Calculated properties

Hf-Zr-Fe-Bi compound Hf<sub>3</sub>Zr<sub>3</sub>FeBi<sub>2</sub> (space group P-62m, No. 189) / r2SCAN meta-GGA / density of states within about 0.4 eV of the Fermi energy: 0.851 states/eV per atom
Heusler HfCu2Al (space group Fm-3m), neutral Cu vacancy, 32-atom cell / HSE06 hybrid DFT / density of states within about 0.4 eV of the Fermi energy: 0.238 states/eV per atom
SbAsTe<sub>3</sub> (space group C2/m, No. 12), two-dimensional structure, layer count 1 / HSE03 / calculated smallest valence-to-conduction band gap at the same k-point: 0.646 eV
HfGeSiN<sub>4</sub> (space group Cm, No. 8), neutral Ge-on-Si antisite (3-fold site), supercell size: 28 atoms / HSE06 hybrid DFT / calculated widest gap in the density of states around E<sub>F</sub>: 2.468 eV / calculated E<sub>LUMO</sub> − E<sub>HOMO</sub>: 2.468 eV